DFT results

one-shot HSE06 on r²SCAN+rVV10 orbitals and geometries gives a free-standing (100) film of 6 cation layers cut from rutile (P42/mnm) SnO2 (at -2% biaxial strain, bare) (remark: not checked against measurements; the k-mesh can miss a band edge) an ionisation potential averaged over the two faces of 9.34 eV.
rev-vdW-DF2//r²SCAN+rVV10 gives a neutral Sn atom on Ge's site in Ge(001)-2x1:Cl (1.28 nm² cell) (remark: r2SCAN+rVV10 missed its lab check) a segregation energy to the 6th atomic layer from the 9th (negative = energetically favored) of -0.01 eV.